{"compound": "Rh6LaP4", "space_group": "P-6m2, no. 187", "method": "r²SCAN", "lanthanum 5d density of states at the Fermi energy per eV per lanthanum atom": 0.29, "lanthanum 4f density of states at the Fermi energy per eV per lanthanum atom": 0.044, "rhodium 4d density of states at the Fermi energy per eV per rhodium atom": 0.56, "phosphorus 3p density of states at the Fermi energy per eV per phosphorus atom": 0.24}
{"compound": "AgDyGe", "space_group": "P-62m, no. 189", "method": "r²SCAN", "dysprosium 5d density of states at the Fermi energy per eV per dysprosium atom": 0.19, "silver 4d density of states at the Fermi energy per eV per silver atom": 0.015, "germanium 4s density of states at the Fermi energy per eV per germanium atom": 0.002, "germanium 4p density of states at the Fermi energy per eV per germanium atom": 0.071}
{"compound": "GaInYLa", "space_group": "P4mm, no. 99", "method": "r²SCAN", "zz component of the La electric-field-gradient tensor in its principal axis system [×10²¹ V/m²]": -4.10, "ηQ(La)": 0.00, "modulus of the lanthanum nuclear quadrupole coupling e²Qq/h [MHz]": 20.4, "frequency of the uppermost La NQR line [MHz]": 4.38, "zz component of the Y electric-field-gradient tensor in its principal axis system [×10²¹ V/m²]": 2.22, "ηQ(Y)": 0.00}
{"compound": "Zr2Co3Ni4", "space_group": "Fmmm", "method": "r²SCAN", "shortest Co–Co bond length [Å]": 2.30, "shortest Ni–Ni bond length [Å]": 2.35, "first-neighbor distance r(Zr–Ni) [Å]": 2.70}
{"compound": "WAlGe", "space_group": "I4mm", "method": "r²SCAN", "tungsten 5d density of states at the Fermi energy per eV per tungsten atom": 0.97, "aluminum 3p density of states at the Fermi energy per eV per aluminum atom": 0.17, "germanium 4s density of states at the Fermi energy per eV per germanium atom": 0.024, "germanium 4p density of states at the Fermi energy per eV per germanium atom": 0.12}
{"compound": "In4Mo", "space_group": "Im-3m, no. 229", "method": "r²SCAN", "molybdenum 4d density of states at the Fermi energy per eV per molybdenum atom": 0.19, "indium 5s density of states at the Fermi energy per eV per indium atom": 0.002, "indium 5p density of states at the Fermi energy per eV per indium atom": 0.034}
{"compound": "ZrYbAs2", "space_group": "R-3m, no. 166", "method": "r²SCAN", "g(EF) [per eV per atom]": 0.38}
{"compound": "Sr3Al2WO9", "space_group": "P-3m1", "method": "r²SCAN", "zz component of the Al electric-field-gradient tensor in its principal axis system [×10²¹ V/m²]": 0.61, "ηQ(Al)": 0.00, "modulus of the aluminum nuclear quadrupole coupling e²Qq/h [MHz]": 2.16, "frequency of the uppermost Al NQR line [MHz]": 0.647, "zz component of the W electric-field-gradient tensor in its principal axis system [×10²¹ V/m²]": 0.59, "ηQ(W)": 0.00}